Simulation summary

Calculations on the gas-phase reaction Ti(OMe)4(NCMe) → Ti(OMe)4 + MeCN (NCMe: acetonitrile) with PBE0-D3(BJ) (remark: not checked against measurements; a ligand is only loosely held) yield a BDE at 298 K of 23.0 kJ/mol and a molar reaction entropy Δ_rS_m at 298 K and 1 bar of 131 J/(mol K).

With CCSD(T)//PBE0-D3(BJ), we obtain for the gas-phase reaction SnH → Sn + H (remark: spin-orbit coupling is treated only roughly) a BDE at 298 K of 233.7 kJ/mol.

With PBE0-D3(BJ), we obtain for the gas-phase reaction Fe(C5Me5)2 → Fe(C5Me5) + C5Me5 (remark: not checked against measurements; the functionals disagree widely) a BDE at 298 K of 393.5 kJ/mol and a molar reaction entropy Δ_rS_m at 298 K and 1 bar of 295 J/(mol K).

With ωB97M-V//PBE0-D3(BJ), we obtain for the gas-phase reaction InMe2(NH2) → InMe(NH2) + Me (remark: not checked against measurements) a BDE at 298 K of 272.8 kJ/mol, a Gibbs free energy of reaction at 298 K and 1 bar of 226 kJ/mol, a Gibbs free energy of reaction at 500 K and 1 bar of 191 kJ/mol and a Gibbs free energy of reaction at 700 K and 1 bar of 157 kJ/mol.

With r2SCAN-D4//PBE0-D3(BJ), we obtain for the gas-phase reaction SnMe3(CF3) → SnMe2(CF3) + Me a BDE at 298 K of 266.3 kJ/mol.

With PBE0-D3(BJ), we obtain for the gas-phase reaction BiCl2(OSiMe3) → BiCl2 + OSiMe3 (remark: not checked against measurements) a BDE at 298 K of 312.3 kJ/mol and a molar reaction entropy Δ_rS_m at 298 K and 1 bar of 184 J/(mol K).

With ωB97M(2)//PBE0-D3(BJ), we obtain for the gas-phase reaction SnCl2(PMe3) → SnCl2 + PMe3 (remark: not checked against measurements) a BDE at 298 K of 103.6 kJ/mol.

With ωB97M-V//PBE0-D3(BJ), we obtain for the gas-phase reaction InMe2(OiPr) → InMe2 + OiPr (remark: not checked against measurements) a BDE at 298 K of 338.1 kJ/mol, a Gibbs free energy of reaction at 298 K and 1 bar of 286 kJ/mol, a Gibbs free energy of reaction at 500 K and 1 bar of 247 kJ/mol and a Gibbs free energy of reaction at 700 K and 1 bar of 209 kJ/mol.

Calculations on the gas-phase reaction MnCp(vtms)(CO)2 → MnCp(vtms)(CO) + CO (vtms: vinyltrimethylsilane) with ωB97M-V//PBE0-D3(BJ) (remark: this method missed its lab check; the functionals disagree widely) yield a BDE at 298 K of 119.2 kJ/mol, a Gibbs free energy of reaction at 298 K and 1 bar of 68 kJ/mol, a Gibbs free energy of reaction at 500 K and 1 bar of 32 kJ/mol and a Gibbs free energy of reaction at 700 K and 1 bar of -3 kJ/mol.

Calculations on the gas-phase reaction BiMe2(iBu) → BiMe2 + iBu with PBE0-D3(BJ) (remark: not checked against measurements) yield a BDE at 298 K of 199.4 kJ/mol and a molar reaction entropy Δ_rS_m at 298 K and 1 bar of 188 J/(mol K).

Calculations on the gas-phase reaction BF3(thf) → BF3 + THF (thf: tetrahydrofuran) with ωB97M-V//PBE0-D3(BJ) (remark: this method missed its lab check) yield a BDE at 298 K of 72.4 kJ/mol, a Gibbs free energy of reaction at 298 K and 1 bar of 24 kJ/mol, a Gibbs free energy of reaction at 500 K and 1 bar of -10 kJ/mol and a Gibbs free energy of reaction at 700 K and 1 bar of -42 kJ/mol.

With r2SCAN-D4//PBE0-D3(BJ), we obtain for the gas-phase reaction GaF3(OMe2) → GaF3 + Me2O (remark: this method missed its lab check) a BDE at 298 K of 125.9 kJ/mol.

Calculations on the gas-phase reaction Cu(hfac)2(NMe3) → Cu(hfac)2 + NMe3 (hfac: hexafluoroacetylacetonato) with r2SCAN-D4//PBE0-D3(BJ) (remark: this method missed its lab check) yield a BDE at 298 K of 74.7 kJ/mol.

Calculations on the gas-phase reaction AsH2(NMe2) → AsH2 + NMe2 with ωB97M(2)//PBE0-D3(BJ) (remark: not checked against measurements) yield a BDE at 298 K of 234.6 kJ/mol.

Calculations on the gas-phase reaction Al(NHtBu)3 → Al(NHtBu)2 + NHtBu with PBE0-D3(BJ) (remark: not checked against measurements) yield a BDE at 298 K of 388.9 kJ/mol and a molar reaction entropy Δ_rS_m at 298 K and 1 bar of 215 J/(mol K).

With PBE0-D3(BJ), we obtain for the gas-phase reaction In(NH2) → In + NH2 (remark: not checked against measurements; spin-orbit coupling is treated only roughly) a BDE at 298 K of 289.7 kJ/mol and a molar reaction entropy Δ_rS_m at 298 K and 1 bar of 107 J/(mol K).

With CCSD(T)//PBE0-D3(BJ), we obtain for the gas-phase reaction CHF3 → CHF2 + F a BDE at 298 K of 527.9 kJ/mol.

Calculations on the gas-phase reaction Ge(iBu)Cl3 → GeCl3 + iBu with CCSD(T)//PBE0-D3(BJ) yield a BDE at 298 K of 333.0 kJ/mol.

Calculations on the gas-phase reaction AlMe3(NH3) → AlMe3 + NH3 with ωB97M-V//PBE0-D3(BJ) in PySCF (remark: this method missed its lab check) yield a BDE at 298 K of 96.6 kJ/mol.

With PBE0-D3(BJ), we obtain for the gas-phase reaction Ti(NiPr2)4 → Ti(NiPr2)3 + NiPr2 (remark: not checked against measurements) a BDE at 298 K of 224.0 kJ/mol and a molar reaction entropy Δ_rS_m at 298 K and 1 bar of 271 J/(mol K).

Calculations on the gas-phase reaction NbF4I → NbF4 + I with r2SCAN-D4//PBE0-D3(BJ) (remark: not checked against measurements) yield a BDE at 298 K of 228.2 kJ/mol.

Calculations on the gas-phase reaction TaF4(NEt2) → TaF4 + NEt2 with ωB97M-V//PBE0-D3(BJ) (remark: not checked against measurements) yield a BDE at 298 K of 352.1 kJ/mol, a Gibbs free energy of reaction at 298 K and 1 bar of 295 kJ/mol, a Gibbs free energy of reaction at 500 K and 1 bar of 255 kJ/mol and a Gibbs free energy of reaction at 700 K and 1 bar of 215 kJ/mol.

Calculations on the gas-phase reaction GaH2I → GaH2 + I with CCSD(T)//PBE0-D3(BJ) (remark: not checked against measurements) yield a BDE at 298 K of 321.1 kJ/mol.

Calculations on the gas-phase reaction Ge(SiCl3)Cl3 → GeCl3 + SiCl3 with PBE0-D3(BJ) yield a BDE at 298 K of 272.4 kJ/mol and a molar reaction entropy Δ_rS_m at 298 K and 1 bar of 188 J/(mol K).